First-principles data

1. unsupported (-111) nanosheet comprising 6 cationic layers of m-HfO₂ (P21/c), bare, doped with 1 Al for Hf and 1 F for O per 44 Å² cell, dopants in the outermost cation layer: LDA on r2SCAN+rVV10 geometries (remark: not checked against measurements) solution energy (taking up corundum and HF and giving off monoclinic HfO2 and H2O) -0.531 eV per Al, change on doping in the vacuum-level step (face near the dopants minus far face) -0.07 eV
2. isolated slab with 6 metal-atom layers built from bulk ferroelectric Pca21 ZrO₂ in the (001) orientation, polar axis c, 1×2 cell, with 2 × (OH⁻ added on the positive face and H⁺ added on the negative face), doped with 2 Al for Zr and 1 O vacancy per 53 Å² cell, dopants in the outermost cation layer at the polarization's negative face: one-shot HSE06 on r2SCAN+rVV10 orbitals and geometries (remark: not checked against measurements; includes a lasting rearrangement of the host) solution energy (taking up corundum and giving off monoclinic ZrO2) -0.023 eV per Al